We ran WC on Al1 Ge1 H1 Sr1 in #156 (remark: doubtful: it includes the strain energy of another functional's geometry) and found that its formation energy is -0.56 eV per atom. When Pt1 S2 in #164 (+1% (0001) biaxial strain) is calculated with PBE+D3(BJ), the strain normal to the (0001) plane is -1.609 %. When Ba1 O6 Sr1 Ti1 Zr1 in #25 (+1.5% (001) biaxial strain) is calculated with HSEsol, the calculated band gap is 3.77 eV. When In3GaSe4 in P3m1 is calculated with LDA, the calculated band gap is 0.15 eV. When Ga3AlP4 in Cm (+2% biaxial strain in the (010) plane) is calculated with r²SCAN, the lattice constant a is 13.05 Å, the lattice constant b is 3.821 Å, the lattice constant c is 6.815 Å, the density is 3.573 g/cm³, the mean distance to the nearest neighbour is 2.375 Å and the shortest distance from Ga to its first shell of neighbours is 2.374 Å. When 2H-SiC in P63mc (started as wurtzite) is calculated with Vashishta (force field), the energy relative to the P63mc structure is 9.30 meV/atom. We ran B3LYP on ordered Sc0.25Al0.75N in #8 and found that its calculated smallest direct gap is 5.661 eV. We ran GGA-PBEsol on Ge1 O8 Pb2 Si1 in #35 (remark: without LO-TO splitting) and found that its highest zone-center phonon is 755 cm⁻¹.